First-principles data

Compound  Case  Theory  Remark  Result
atomic O adlayer on Ir(111)  slab cell with a surface area of 1.03 nm²  r²SCAN+rVV10//rev-vdW-DF2  -  average formation energy per adsorbed species at 1.0 per square nanometre, relative to O2 in the gas phase -2.06 eV; average formation energy per adsorbed species at 3.9 per square nanometre, relative to O2 in the gas phase -1.98 eV; average formation energy per adsorbed species at 5.8 per square nanometre, relative to O2 in the gas phase -1.91 eV; average formation energy per adsorbed species at 7.8 per square nanometre, relative to O2 in the gas phase -1.85 eV; average formation energy per adsorbed species at 9.7 per square nanometre, relative to O2 in the gas phase -1.71 eV; average formation energy per adsorbed species at 11.6 per square nanometre, relative to O2 in the gas phase -1.57 eV
adsorbed layer of Br atoms on Al-terminated Al3Ta(110)  slab cell with a surface area of 1.4 nm²  r²SCAN+rVV10//rev-vdW-DF2  not checked against measurements; the surface itself rearranges; may be far too high, as forms that rebuild the surface were set aside  average formation energy per adsorbed species at 7.9 per square nanometre, relative to Br2 in the gas phase -2.02 eV; average formation energy per adsorbed species at 8.6 per square nanometre, relative to Br2 in the gas phase -1.93 eV; average formation energy per adsorbed species at 10.0 per square nanometre, relative to Br2 in the gas phase -1.76 eV
Si-terminated IrSi(011) bearing a SiH3 adlayer (axes b < a < c)  slab cell with a surface area of 1.57 nm²  RPBE//rev-vdW-DF2  not checked against measurements  integral formation energy per adsorbate at 2.5 nm⁻², SiH4(g)/H2(g) references -0.87 eV; integral formation energy per adsorbate at 3.8 nm⁻², SiH4(g)/H2(g) references -0.74 eV; integral formation energy per adsorbate at 5.1 nm⁻², SiH4(g)/H2(g) references -0.65 eV; integral formation energy per adsorbate at 7.6 nm⁻², SiH4(g)/H2(g) references -0.25 eV; integral formation energy per adsorbate at 8.9 nm⁻², SiH4(g)/H2(g) references -0.04 eV; integral formation energy per adsorbate at 10.2 nm⁻², SiH4(g)/H2(g) references 0.14 eV
ethylcyclopentadienyl adsorbates on ruthenium (10-11)  slab cell with a surface area of 0.93 nm²  optB88-vdW//rev-vdW-DF2  not checked against measurements  integral formation energy per adsorbate at 1.1 nm⁻², CH4(g)/H2(g) references 4.46 eV; integral formation energy per adsorbate at 2.2 nm⁻², CH4(g)/H2(g) references 4.72 eV; integral formation energy per adsorbate at 3.2 nm⁻², CH4(g)/H2(g) references 5.13 eV
HCOO overlayer on Pt(111)  slab cell with a surface area of 1.29 nm²  rev-vdW-DF2  at best metastable in rev-vdW-DF2; a forced packing, past saturation  average formation energy per adsorbate at a coverage of 10.9 nm⁻², relative to gas-phase H2O, CH4 and H2 2.67 eV
overlayer of CN on Si-terminated CoSi2(111)  slab cell with a surface area of 1.12 nm²  optB88-vdW//rev-vdW-DF2  not checked against measurements; the surface itself rearranges; at best metastable in rev-vdW-DF2; lies above a mixture of thinner and denser layers in rev-vdW-DF2  average formation energy per adsorbate at a coverage of 12.6 nm⁻², relative to gas-phase CH4, NH3 and H2 3.05 eV
CH3C adlayer on the N-terminated ε-TaN(10-11) surface  slab cell with a surface area of 1.12 nm²  rev-vdW-DF2  not checked against measurements  integral formation energy per adsorbate at 0.9 nm⁻², CH4(g)/H2(g) references 0.82 eV; integral formation energy per adsorbate at 3.6 nm⁻², CH4(g)/H2(g) references 0.85 eV; integral formation energy per adsorbate at 5.4 nm⁻², CH4(g)/H2(g) references 1.50 eV; integral formation energy per adsorbate at 6.3 nm⁻², CH4(g)/H2(g) references 1.72 eV; integral formation energy per adsorbate at 7.1 nm⁻², CH4(g)/H2(g) references 1.89 eV
adlayer of dmap on Cu(111)  0.9 nm² cell, dmap: 1-dimethylamino-2-propoxide  optB88-vdW//rev-vdW-DF2  not checked against measurements  mean formation energy per adsorbate at 1.1 per nm², referenced to CH4(g), H2O(g), NH3(g) and H2(g) 3.44 eV; mean formation energy per adsorbate at 2.2 per nm², referenced to CH4(g), H2O(g), NH3(g) and H2(g) 3.65 eV; mean formation energy per adsorbate at 3.3 per nm², referenced to CH4(g), H2O(g), NH3(g) and H2(g) 3.84 eV; mean formation energy per adsorbate at 4.4 per nm², referenced to CH4(g), H2O(g), NH3(g) and H2(g) 4.07 eV
an adlayer of atomic H on Si-terminated TaSi2(10-12)  1.53 nm² cell  optB88-vdW//rev-vdW-DF2  not checked against measurements; the surface itself rearranges; at best metastable in rev-vdW-DF2  average formation energy per adsorbed species at 23.6 per square nanometre, relative to H2 in the gas phase -0.05 eV
adlayer of atomic H on Al/Cu-terminated θ-CuAl2(101)  slab cell with a surface area of 1.41 nm²  rev-vdW-DF2  not checked against measurements; lies above a mixture of thinner and denser layers in rev-vdW-DF2  average formation energy per adsorbed species at 8.5 per square nanometre, relative to H2 in the gas phase -0.12 eV
an adlayer of Cp on Al-terminated Al3Ti(110)  1.4 nm² cell  optB88-vdW//rev-vdW-DF2  not checked against measurements; lies above a mixture of thinner and denser layers in rev-vdW-DF2  integral formation energy per adsorbate at 5.0 nm⁻², CH4(g)/H2(g) references 5.81 eV
CN overlayer on Mo(111)  slab cell with a surface area of 1.2 nm²  r²SCAN+rVV10//rev-vdW-DF2  the surface itself rearranges  average formation energy per adsorbate at a coverage of 11.6 nm⁻², relative to gas-phase CH4, NH3 and H2 1.84 eV; average formation energy per adsorbate at a coverage of 15.0 nm⁻², relative to gas-phase CH4, NH3 and H2 2.18 eV
atomic F adlayer on Al/Ni-terminated NiAl(110)  slab cell with a surface area of 0.94 nm²  RPBE//rev-vdW-DF2  not checked against measurements; the surface itself rearranges; lies above a mixture of thinner and denser layers in rev-vdW-DF2; may be far too high, as forms that rebuild the surface were set aside  average formation energy per adsorbed species at 14.9 per square nanometre, relative to F2 in the gas phase -3.40 eV
adsorbed layer of C atoms on Si-terminated NiSi2(111)  slab cell with a surface area of 1.15 nm²  optB88-vdW//rev-vdW-DF2  not checked against measurements; the surface itself rearranges; may be far too high, as forms that rebuild the surface were set aside  integral formation energy per adsorbate at 7.8 nm⁻², CH4(g)/H2(g) references 2.34 eV
overlayer of N atoms on C49-TiSi2(021) (Si termination, a < c < b)  slab cell with a surface area of 1.36 nm²  RPBE//rev-vdW-DF2  not checked against measurements; the surface itself rearranges; lies above a mixture of thinner and denser layers in rev-vdW-DF2; may be far too high, as forms that rebuild the surface were set aside  average formation energy per adsorbed species at 11.8 per square nanometre, relative to N2 in the gas phase -0.42 eV; average formation energy per adsorbed species at 14.7 per square nanometre, relative to N2 in the gas phase -0.41 eV
CH3O overlayer on Rh(211)  slab cell with a surface area of 1.07 nm²  r²SCAN+rVV10//rev-vdW-DF2  the slab's lower magnetic state isn't used  average formation energy per adsorbate at a coverage of 0.9 nm⁻², relative to gas-phase CH4, H2O and H2 0.38 eV; average formation energy per adsorbate at a coverage of 3.7 nm⁻², relative to gas-phase CH4, H2O and H2 0.50 eV; average formation energy per adsorbate at a coverage of 5.6 nm⁻², relative to gas-phase CH4, H2O and H2 0.66 eV; average formation energy per adsorbate at a coverage of 7.5 nm⁻², relative to gas-phase CH4, H2O and H2 0.77 eV; average formation energy per adsorbate at a coverage of 8.4 nm⁻², relative to gas-phase CH4, H2O and H2 0.85 eV; average formation energy per adsorbate at a coverage of 9.4 nm⁻², relative to gas-phase CH4, H2O and H2 0.96 eV
SiCl* adlayer on Ni–Si-terminated NiSi(010) (cell axes b < a < c)  slab cell with a surface area of 1.16 nm²  optB88-vdW//rev-vdW-DF2  not checked against measurements; the surface itself rearranges  average formation energy per adsorbate at a coverage of 10.4 nm⁻², relative to gas-phase SiH4, HCl and H2 -1.25 eV
NH2 overlayer on Ni(111)  slab cell with a surface area of 0.85 nm²  r²SCAN+rVV10//rev-vdW-DF2  not checked against measurements  integral formation energy per adsorbate at 9.4 nm⁻², NH3(g)/H2(g) references -0.48 eV
EtCp-covered CoSi(100) with Co/Si termination  slab cell with a surface area of 1.56 nm²  rev-vdW-DF2  not checked against measurements; at best metastable in rev-vdW-DF2  integral formation energy per adsorbate at 5.1 nm⁻², CH4(g)/H2(g) references 7.03 eV
(CH3)3CN-covered Si-terminated (10-11) surface of hexagonal MoSi2  slab cell with a surface area of 1.78 nm²  RPBE//rev-vdW-DF2  not checked against measurements; the surface itself rearranges; may be far too high, as forms that rebuild the surface were set aside  average formation energy per adsorbate at a coverage of 4.5 nm⁻², relative to gas-phase CH4, NH3 and H2 5.02 eV
CH3C on Ti5Si3(0001) with mixed Si/Ti termination  slab cell with a surface area of 1.44 nm²  RPBE//rev-vdW-DF2  not checked against measurements; at best metastable in rev-vdW-DF2; a forced packing, past saturation; its magnetic state may differ from rev-vdW-DF2's; the program warned about an electronic state  integral formation energy per adsorbate at 9.7 nm⁻², CH4(g)/H2(g) references 2.97 eV
CHC on Al3Sc(111) with mixed Al/Sc termination  slab cell with a surface area of 1.16 nm²  RPBE//rev-vdW-DF2  not checked against measurements; the surface itself rearranges  integral formation energy per adsorbate at 6.9 nm⁻², CH4(g)/H2(g) references 3.76 eV
adlayer of Cp on Ni-terminated δ-Ni2Si(100) (axes b < a < c)  slab cell with a surface area of 1.05 nm²  rev-vdW-DF2  not checked against measurements  integral formation energy per adsorbate at 1.0 nm⁻², CH4(g)/H2(g) references 4.49 eV; integral formation energy per adsorbate at 1.9 nm⁻², CH4(g)/H2(g) references 4.52 eV; integral formation energy per adsorbate at 2.9 nm⁻², CH4(g)/H2(g) references 5.01 eV; integral formation energy per adsorbate at 3.8 nm⁻², CH4(g)/H2(g) references 5.24 eV
SiH overlayer on ZrSi2(021) (Si termination, c < a < b)  slab cell with a surface area of 0.92 nm²  RPBE//rev-vdW-DF2  not checked against measurements; the surface itself rearranges  integral formation energy per adsorbate at 13.1 nm⁻², SiH4(g)/H2(g) references 0.11 eV; integral formation energy per adsorbate at 14.2 nm⁻², SiH4(g)/H2(g) references 0.23 eV
adsorbed Cp layer on the Si-terminated Mo5Si3(110) surface  slab cell with a surface area of 1.01 nm²  r²SCAN+rVV10//rev-vdW-DF2  not checked against measurements  integral formation energy per adsorbate at 1.0 nm⁻², CH4(g)/H2(g) references 5.90 eV; integral formation energy per adsorbate at 2.0 nm⁻², CH4(g)/H2(g) references 5.94 eV; integral formation energy per adsorbate at 3.0 nm⁻², CH4(g)/H2(g) references 6.01 eV; integral formation energy per adsorbate at 4.0 nm⁻², CH4(g)/H2(g) references 6.15 eV; integral formation energy per adsorbate at 5.0 nm⁻², CH4(g)/H2(g) references 6.43 eV
an adlayer of Al(CH3) on Al-terminated RuAl(100)  1.07 nm² cell  optB88-vdW//rev-vdW-DF2  not checked against measurements; lies above a mixture of thinner and denser layers in rev-vdW-DF2  adsorbate formation energy averaged over the layer, 1.9 nm⁻², with chemical potentials set by Al(s), CH4(g) and H2(g) 0.30 eV; adsorbate formation energy averaged over the layer, 2.8 nm⁻², with chemical potentials set by Al(s), CH4(g) and H2(g) 0.27 eV; adsorbate formation energy averaged over the layer, 3.7 nm⁻², with chemical potentials set by Al(s), CH4(g) and H2(g) 0.26 eV; adsorbate formation energy averaged over the layer, 5.6 nm⁻², with chemical potentials set by Al(s), CH4(g) and H2(g) 0.22 eV
an adlayer of C2H5 on Al/Co-terminated CoAl(110)  0.91 nm² cell  RPBE//rev-vdW-DF2  not checked against measurements; a forced packing, past saturation  integral formation energy per adsorbate at 9.9 nm⁻², CH4(g)/H2(g) references 3.20 eV; integral formation energy per adsorbate at 11.0 nm⁻², CH4(g)/H2(g) references 3.62 eV
adlayer of Cp on Si-terminated HfSi(210) (axes b < c < a)  slab cell with a surface area of 1.07 nm²  RPBE//rev-vdW-DF2  not checked against measurements  integral formation energy per adsorbate at 0.9 nm⁻², CH4(g)/H2(g) references 5.89 eV; integral formation energy per adsorbate at 1.9 nm⁻², CH4(g)/H2(g) references 6.01 eV; integral formation energy per adsorbate at 2.8 nm⁻², CH4(g)/H2(g) references 6.25 eV; integral formation energy per adsorbate at 3.7 nm⁻², CH4(g)/H2(g) references 6.51 eV
overlayer of CH3C on Si-terminated NbSi2(10-12)  slab cell with a surface area of 1.53 nm²  rev-vdW-DF2  not checked against measurements; the surface itself rearranges  integral formation energy per adsorbate at 6.5 nm⁻², CH4(g)/H2(g) references 1.83 eV; integral formation energy per adsorbate at 7.8 nm⁻², CH4(g)/H2(g) references 1.94 eV; integral formation energy per adsorbate at 9.8 nm⁻², CH4(g)/H2(g) references 2.20 eV; integral formation energy per adsorbate at 10.4 nm⁻², CH4(g)/H2(g) references 2.36 eV
CH on HfN(100) with mixed Hf/N termination  slab cell with a surface area of 1.03 nm²  r²SCAN+rVV10//rev-vdW-DF2  not checked against measurements; lies above a mixture of thinner and denser layers in rev-vdW-DF2; the program warned about an electronic state  integral formation energy per adsorbate at 3.9 nm⁻², CH4(g)/H2(g) references 1.98 eV
atomic O overlayer on Si-terminated RhSi(011) in the MnP structure, with axes b < a < c  slab cell with a surface area of 1.58 nm²  optB88-vdW//rev-vdW-DF2  not checked against measurements; the surface itself rearranges; at best metastable in rev-vdW-DF2; may be far too high, as forms that rebuild the surface were set aside  average formation energy per adsorbed species at 15.2 per square nanometre, relative to O2 in the gas phase -2.30 eV
an adlayer of Cp on Al-terminated γ-TiAl(110)  1.83 nm² cell  optB88-vdW//rev-vdW-DF2  not checked against measurements; the surface itself rearranges  integral formation energy per adsorbate at 4.9 nm⁻², CH4(g)/H2(g) references 5.83 eV